First-principles data

TiPdB (space group Cmcm) by r2SCAN → average Bader volume of Ti 8.8 Å³, average Bader volume of Pd 17.5 Å³, average Bader volume of B 9.4 Å³
monoclinic Ta5W5Mo2 (space group No. 12) by r2SCAN → average Bader volume of Ta 15.2 Å³, average Bader volume of W 18.1 Å³, average Bader volume of Mo 16.3 Å³
orthorhombic SrLaAsO (space group No. 26) by r2SCAN+rVV10 → average Bader volume of Sr 21.9 Å³, average Bader volume of La 22.1 Å³, average Bader volume of As 46.1 Å³, average Bader volume of O 19.1 Å³
CaY2S3 (space group P-3m1) by r2SCAN → average Bader volume of Ca 13.1 Å³, average Bader volume of Y 15.4 Å³, average Bader volume of S 28.7 Å³
monoclinic C8H6Br2Cu2N4 (space group No. 14) by r2SCAN+rVV10 → average Bader volume of Cu 14.2 Å³, average Bader volume of C 10.0 Å³, average Bader volume of N 12.0 Å³, average Bader volume of H 6.5 Å³, average Bader volume of Br 37.3 Å³
monoclinic SrInBr2Cl (space group No. 11) by r2SCAN+rVV10 → average Bader volume of Sr 19.0 Å³, average Bader volume of In 32.9 Å³, average Bader volume of Br 38.7 Å³, average Bader volume of Cl 32.5 Å³
orthorhombic ZrTaRu (space group No. 63) by r2SCAN → average Bader volume of Zr 13.5 Å³, average Bader volume of Ta 17.7 Å³, average Bader volume of Ru 21.6 Å³
Y6As2P3Te (space group C2/m) by r2SCAN → average Bader volume of Y 15.5 Å³, average Bader volume of As 34.0 Å³, average Bader volume of P 31.8 Å³, average Bader volume of Te 37.4 Å³
tetragonal Bi4Po2O9Br2 (space group No. 99) by r2SCAN+rVV10 → average Bader volume of Bi 18.1 Å³, average Bader volume of Po 18.5 Å³, average Bader volume of O 12.6 Å³, average Bader volume of Br 33.4 Å³
orthorhombic ordered VW0.5Mo1.5 (space group No. 65) by r2SCAN → average Bader volume of V 10.9 Å³, average Bader volume of W 18.5 Å³, average Bader volume of Mo 16.3 Å³
orthorhombic ZrPd5 (space group No. 65) by r2SCAN → average Bader volume of Zr 12.2 Å³, average Bader volume of Pd 16.4 Å³
hexagonal PaIrAl (space group No. 189) by r2SCAN → average Bader volume of Pa 20.1 Å³, average Bader volume of Ir 29.0 Å³, average Bader volume of Al 8.6 Å³
monoclinic La6SbP2Te3 (space group No. 12) by r2SCAN+rVV10 → average Bader volume of La 23.9 Å³, average Bader volume of Sb 41.9 Å³, average Bader volume of P 34.0 Å³, average Bader volume of Te 42.8 Å³
tetragonal Mn2Rh9Cu (space group No. 123) by r2SCAN → average Bader volume of Mn 9.7 Å³, average Bader volume of Rh 14.8 Å³, average Bader volume of Cu 10.4 Å³
Sr2Pt3AuSb4 (space group P-4m2) by r2SCAN → average Bader volume of Sr 19.4 Å³, average Bader volume of Pt 26.4 Å³, average Bader volume of Au 24.7 Å³, average Bader volume of Sb 24.0 Å³
monoclinic Y2V4Si3C3 (space group No. 15) by r2SCAN → average Bader volume of Y 13.6 Å³, average Bader volume of V 9.5 Å³, average Bader volume of Si 19.3 Å³, average Bader volume of C 11.9 Å³
Pd2In2O7 (space group Fd-3m) by r2SCAN → average Bader volume of Pd 11.1 Å³, average Bader volume of In 11.6 Å³, average Bader volume of O 11.1 Å³
NbCrMn (space group Imma) by r2SCAN → average Bader volume of Nb 15.2 Å³, average Bader volume of Cr 13.1 Å³, average Bader volume of Mn 13.5 Å³
tetragonal LiNbWO6 (space group No. 113) by r2SCAN → average Bader volume of Li 3.2 Å³, average Bader volume of Nb 8.9 Å³, average Bader volume of W 9.1 Å³, average Bader volume of O 13.4 Å³
orthorhombic Ca11Au4In9 (space group No. 65) by r2SCAN → average Bader volume of Ca 15.0 Å³, average Bader volume of Au 31.8 Å³, average Bader volume of In 37.7 Å³
monoclinic Ba3Pd3Cu (space group No. 12) by r2SCAN → average Bader volume of Ba 29.1 Å³, average Bader volume of Pd 30.3 Å³, average Bader volume of Cu 18.6 Å³
tetragonal Fe2Pt3Zn (space group No. 123) by r2SCAN → average Bader volume of Fe 10.0 Å³, average Bader volume of Pt 17.9 Å³, average Bader volume of Zn 10.2 Å³
Ca3ScRhO6 (space group R-3c) by r2SCAN → average Bader volume of Ca 11.5 Å³, average Bader volume of Sc 8.8 Å³, average Bader volume of Rh 11.0 Å³, average Bader volume of O 13.1 Å³
Ga4Al2Sn (space group P-1) by r2SCAN → average Bader volume of Ga 19.8 Å³, average Bader volume of Al 14.2 Å³, average Bader volume of Sn 24.6 Å³